* BaHf2O6Pb (space group Imm2): GGA-PBEsol average ε∞ 5.381, static refractive index n(0) averaged over directions 2.320
* TlSe-type InKS2(100), thickness t = 15.4 Å: r²SCAN electron affinity 3.49 eV
* GaMgRu, film, in (100) orientation,, ≈10-Å-thick layer with the outermost Ga substituted by Zn, indices in the ordered crystal's lattice basis: HSE DOS near EF (about ±0.2 eV) 0.417 states/eV per atom
* Mn4GaAl5 (space group C2/m): GGA-PBEsol minimum optical phonon frequency ω_min at the Γ point (imaginary modes negative) 109.0 cm⁻¹